gaseous AsCl2(OiPr)⁺, doublet, cation of: dichloro(isopropoxy)arsine by ωB97X-D3(BJ) (remark: the ion is at best metastable) -> As partial atomic charge (Hirshfeld) 0.61 e, min. signed Hirshfeld charge on one Cl atom 0.09 e, highest Hirshfeld charge on any Cl atom 0.11 e, net Hirshfeld charge on the OiPr ligand 0.20 e, Hirshfeld ρ_s(As) 0.43, min. Hirshfeld spin on one Cl atom 0.16